Compound; Space group; Case; Theory; Result
RbCu2(SO4)2(OH)·H2O; Cm; -; a learned potential, on slabs that it relaxed and DFT didn't; "mean surface energy γ of the equilibrium morphology (slabs relaxed by ML force field, not by DFT) 0.54 J/m^2; Wulff area fraction of the main facet family from slabs relaxed with a machine-learning potential but not with DFT 26 %; flatness of the Wulff polyhedron based on surface slabs relaxed only with a machine-learned force field 1.62; equilibrium crystal shape (ECS) elongation from MLFF-relaxed slabs without DFT relaxation 1.09; ECS sphericity from MLFF-relaxed slabs without DFT relaxation 0.90"
K3La(PO4)2; P21/m; -; a learned potential, on slabs that it relaxed and DFT didn't; "mean surface energy γ of the equilibrium morphology (slabs relaxed by ML force field, not by DFT) 0.61 J/m^2; Wulff area fraction of the main facet family from slabs relaxed with a machine-learning potential but not with DFT 33 %; flatness of the Wulff polyhedron based on surface slabs relaxed only with a machine-learned force field 1.6; equilibrium crystal shape (ECS) elongation from MLFF-relaxed slabs without DFT relaxation 1.08; ECS sphericity from MLFF-relaxed slabs without DFT relaxation 0.849"
Sb2AsSe2; C2/m; -; a learned potential, on slabs that it relaxed and DFT didn't; "mean surface energy γ of the equilibrium morphology (slabs relaxed by ML force field, not by DFT) 0.47 J/m^2; Wulff area fraction of the main facet family from slabs relaxed with a machine-learning potential but not with DFT 39 %; flatness of the Wulff polyhedron based on surface slabs relaxed only with a machine-learned force field 1.63; equilibrium crystal shape (ECS) elongation from MLFF-relaxed slabs without DFT relaxation 1.05; ECS sphericity from MLFF-relaxed slabs without DFT relaxation 0.89"
calcite-type nickelous carbonate; -; face: (1 0 0); a learned potential, on slabs that it relaxed and DFT didn't; "mean surface energy γ of the equilibrium morphology (slabs relaxed by ML force field, not by DFT) 0.79 J/m^2; Wulff area fraction of the main facet family from slabs relaxed with a machine-learning potential but not with DFT 93 %; flatness of the Wulff polyhedron based on surface slabs relaxed only with a machine-learned force field 1.49; equilibrium crystal shape (ECS) elongation from MLFF-relaxed slabs without DFT relaxation 1; ECS sphericity from MLFF-relaxed slabs without DFT relaxation 0.81; relative area of the {100} form in the equilibrium morphology (slabs optimised with a machine-learning force field, not by DFT) 6 %"
PdRh2Te6; C2/m; -; a learned potential, on slabs that it relaxed and DFT didn't; "mean surface energy γ of the equilibrium morphology (slabs relaxed by ML force field, not by DFT) 0.70 J/m^2; Wulff area fraction of the main facet family from slabs relaxed with a machine-learning potential but not with DFT 40 %; flatness of the Wulff polyhedron based on surface slabs relaxed only with a machine-learned force field 2.064; equilibrium crystal shape (ECS) elongation from MLFF-relaxed slabs without DFT relaxation 1.02; ECS sphericity from MLFF-relaxed slabs without DFT relaxation 0.85"
Ti6AuGa; Pm-3; -; a learned potential, on slabs that it relaxed and DFT didn't; "mean surface energy γ of the equilibrium morphology (slabs relaxed by ML force field, not by DFT) 2.32 J/m^2; Wulff area fraction of the main facet family from slabs relaxed with a machine-learning potential but not with DFT 46 %; flatness of the Wulff polyhedron based on surface slabs relaxed only with a machine-learned force field 1; equilibrium crystal shape (ECS) elongation from MLFF-relaxed slabs without DFT relaxation 1; ECS sphericity from MLFF-relaxed slabs without DFT relaxation 0.98"
Ni2HfSi; P63/mmc; -; a learned potential, on slabs that it relaxed and DFT didn't; "mean surface energy γ of the equilibrium morphology (slabs relaxed by ML force field, not by DFT) 2.60 J/m^2; Wulff area fraction of the main facet family from slabs relaxed with a machine-learning potential but not with DFT 30.1 %; flatness of the Wulff polyhedron based on surface slabs relaxed only with a machine-learned force field 1.07; equilibrium crystal shape (ECS) elongation from MLFF-relaxed slabs without DFT relaxation 1; ECS sphericity from MLFF-relaxed slabs without DFT relaxation 0.97"
defect chalcopyrite zinc gallium telluride; I-4; -; a learned potential, on slabs that it relaxed and DFT didn't; "mean surface energy γ of the equilibrium morphology (slabs relaxed by ML force field, not by DFT) 0.57 J/m^2; Wulff area fraction of the main facet family from slabs relaxed with a machine-learning potential but not with DFT 43 %; flatness of the Wulff polyhedron based on surface slabs relaxed only with a machine-learned force field 1; equilibrium crystal shape (ECS) elongation from MLFF-relaxed slabs without DFT relaxation 1.02; ECS sphericity from MLFF-relaxed slabs without DFT relaxation 0.95"
Y4BBr5; C2/m; -; a learned potential, on slabs that it relaxed and DFT didn't; "mean surface energy γ of the equilibrium morphology (slabs relaxed by ML force field, not by DFT) 0.34 J/m^2; Wulff area fraction of the main facet family from slabs relaxed with a machine-learning potential but not with DFT 49 %; flatness of the Wulff polyhedron based on surface slabs relaxed only with a machine-learned force field 1.379; equilibrium crystal shape (ECS) elongation from MLFF-relaxed slabs without DFT relaxation 2.38; ECS sphericity from MLFF-relaxed slabs without DFT relaxation 0.75"
Sr5In2Bi6; Pbam; -; a learned potential, on slabs that it relaxed and DFT didn't; "mean surface energy γ of the equilibrium morphology (slabs relaxed by ML force field, not by DFT) 0.56 J/m^2; Wulff area fraction of the main facet family from slabs relaxed with a machine-learning potential but not with DFT 35 %; flatness of the Wulff polyhedron based on surface slabs relaxed only with a machine-learned force field 1.315; equilibrium crystal shape (ECS) elongation from MLFF-relaxed slabs without DFT relaxation 1.15; ECS sphericity from MLFF-relaxed slabs without DFT relaxation 0.93"
CuSi2P3; Cc; -; a learned potential, on slabs that it relaxed and DFT didn't; "mean surface energy γ of the equilibrium morphology (slabs relaxed by ML force field, not by DFT) 1.16 J/m^2; Wulff area fraction of the main facet family from slabs relaxed with a machine-learning potential but not with DFT 19 %; flatness of the Wulff polyhedron based on surface slabs relaxed only with a machine-learned force field 1.01; equilibrium crystal shape (ECS) elongation from MLFF-relaxed slabs without DFT relaxation 1.08; ECS sphericity from MLFF-relaxed slabs without DFT relaxation 0.95"
K6OTe2; P-3m1; -; a learned potential, on slabs that it relaxed and DFT didn't; "mean surface energy γ of the equilibrium morphology (slabs relaxed by ML force field, not by DFT) 0.32 J/m^2; Wulff area fraction of the main facet family from slabs relaxed with a machine-learning potential but not with DFT 30 %; flatness of the Wulff polyhedron based on surface slabs relaxed only with a machine-learned force field 1.36; equilibrium crystal shape (ECS) elongation from MLFF-relaxed slabs without DFT relaxation 1; ECS sphericity from MLFF-relaxed slabs without DFT relaxation 0.942"